Simulation summary

r2SCAN meta-GGA gives Gd4PdGa12 (Im-3m) an average Bader charge of Gd of 1.39 e, an average Bader charge of Pd of -0.83 e and an average Bader charge of Ga of -0.39 e.